DFT results

β-silicon carbide, Co-on-Si substitution (CoSi), 3C phase, S = 3/2 center with net charge -2 e, local symmetry close to Td
functional: r2SCAN on HSE06 geometries
net spin magnetization summed over all C sites: 0.52 electrons
net spin magnetization summed over all Co sites: 2.15 electrons
net spin magnetization summed over all Si sites: 0.33 electrons